Computed values

1. RuNi3Al4 (space group P4/mmm): MACE-MPA-0 (machine-learned potential) (remark: without LO-TO splitting) maximum zone-center phonon frequency (no LO-TO splitting) 352 cm⁻¹
2. Pt2Se3 (space group Cmcm): vdW-DF-cx N(E) within ~0.2 eV of EF 0.274 states/eV per atom
3. Fe8Co3Pt2Ni3 (space group Amm2), biaxially strained by -1.6% in the (100) plane: r2SCAN N(E) within ~0.4 eV of EF 0.709 states/eV per atom, degree of spin polarisation around EF -62.62 %, largest local magnetic moment (spin contribution) 3.012 μ_B
4. Rh4AgCu (space group Amm2), lattice fixed to that of Co4AgCu: PBEsol B0 499 GPa
5. HfSeBr2 (space group R3m): GLLB-SC calculated energy gap 3.50 eV
6. Co2Al3 (space group I4/mmm): TM volume 12.0 Å³ per atom
7. C8H6N2S6 (space group P2_1/c), pressure: 2 GPa: HSE06+D3 calculated energy gap 0.97 eV
8. Ca2MnBiO6 (space group C2/m), under uniaxial strain of -1.6% in the [010] direction: r2SCAN lattice parameter a 9.561 angstrom, unit-cell edge length b 5.505 angstrom, c-axis lattice parameter 5.660 angstrom, crystallographic density Dx 5.916 g cm⁻³, mean nearest-neighbour distance 2.030 angstrom, shortest O–neighbor distance in the first coordination shell 1.902 angstrom
9. CsKZn2As2 (space group P-3m1): PBEsol lattice parameter a 4.213 angstrom, c-axis lattice parameter 10.87 angstrom, crystallographic density Dx 4.498 g cm⁻³, mean nearest-neighbour distance 2.835 angstrom
10. Cu6SiGe (space group Pmm2): MACE-MPA-0 (machine-learned potential) volume 12.4 Å³ per atom
11. CaMnCl5 (space group C2/c): MACE-MPA-0 (machine-learned potential) ΔHf -1.65 eV/atom
12. Cs2NiF4 (space group I4/mmm): r2SCAN net magnetization 0.00 μ_B/atom